First-principles data

The (010) facet of Co3PdNi (Cmcm) (11.2 Å film) was studied in r2SCAN+rVV10 (remark: doubtful: it includes the strain energy of another functional's geometry), where its γ_surf equals 2.11 J/m^2.